Task: estimate the rev-vdW-DF2//r²SCAN+rVV10 result for initially bare Si0.5Ge0.5(100)-p(2×2) with buckled dimers after adsorption of 6.5 H per nm² (cell area 1.23 nm²) (remark: one random arrangement of the alloy; r2SCAN+rVV10 missed its lab check on level shifts).
Answer: vacuum level offset between the modified and unmodified surfaces (modified minus unmodified), referenced to the bulk-like region of the slab -0.19 eV